Simulation summary

LAK on r2SCAN geometries gives an In atom (neighbours O at 2.06, 2.07, 2.18, 2.22 and 2.27 Å; nearest metal Ga at 3.07 Å; 5.11 Å from the defect) at an O vacancy (charge +1; the missing O was bonded to 1 In, 2 Ga and 1 Zn; nearest metals Ga at 1.9 Å, Ga at 2.1 Å, In at 2.3 Å, Zn at 2.5 Å and Ga at 2.9 Å) in amorphous InGaZnO4 with a low mass density of 4.75 g cm⁻³ (remark: not checked against measurements; a learned potential made the glass; the isotropic part lacks core polarization; this form is never the stable one in HSE06) an isotropic ¹¹⁵In HFCC of 133 MHz, a smallest-magnitude eigenvalue of the In-115 hyperfine matrix of 131 MHz, an intermediate-magnitude principal value of the ¹¹⁵In hyperfine tensor of 131 MHz and a ¹¹⁵In hyperfine interaction along the principal axis of strongest coupling of 138 MHz.